{"compound": "Cu₂O₃", "space_group": "R-3c, #167", "method": "DFT-r2SCAN", "G-modulus [GPa]": 94.0, "Young's modulus E [GPa]": 245, "Poisson's coefficient ν": 0.30, "ρ_calc [g/cm³]": 6.20, "K [GPa]": 208, "universal anisotropy index (5G_V/GR + KV/KR − 6)": 0.06}
{"compound": "Fe(TeO₃)F", "space_group": "P2₁/c, #14", "method": "r²SCAN+U", "G-modulus [GPa]": 39.5, "Young's modulus E [GPa]": 99.4, "Poisson's coefficient ν": 0.26, "ρ_calc [g/cm³]": 5.15, "K [GPa]": 62.5, "universal anisotropy index (5G_V/GR + KV/KR − 6)": 0.70}